First-principles data

C12H14ClNO2S in P-1, no. 2 by r2SCAN+rVV10 -> volume 10.0 Å³ per atom
Sr3PdSn3Bi2 in P-62m, no. 189 by r2SCAN+rVV10 -> R(450 nm) 55 %, R(550 nm) 47 %, R(633 nm) 43 %, R(650 nm) 43 %
Sc2PuCl6 in C2/m, no. 12 by r2SCAN+rVV10 shifted to the HSE06 gap -> calculated onset energy in excess of the band gap Eg 0.06 eV, E_onset (direct absorption, α = 10/μm) 1.50 eV, direct contribution to the absorption coefficient at 589 nm 24 per μm, photovoltaic efficiency limit of a 0.5 μm film from direct optical transitions 19.6 %
TlTaWO6 in Ima2 by r²SCAN -> mean Tl Bader volume 33.9 Å^3, mean Ta Bader volume 9.0 Å^3, mean W Bader volume 8.9 Å^3, mean O Bader volume 14.7 Å^3
YFeO3 in P63cm by r2SCAN+U -> electron band mass 6.50 m0
C10H6Cl4O2P2 in P21, no. 4 by r2SCAN+rVV10 -> convex hull distance ΔE_hull 146 meV atom⁻¹, cohesive energy Ec 4.94 eV per atom, crystal density 1.83 g/cc
Ta6W5Mn in Immm, no. 71 by r²SCAN -> mean Ta Bader volume 15.0 Å^3, mean W Bader volume 19.1 Å^3, mean Mn Bader volume 14.1 Å^3
C13H18O6 in C2, no. 5 by r2SCAN+rVV10 -> m*h,∥c 2.0 m0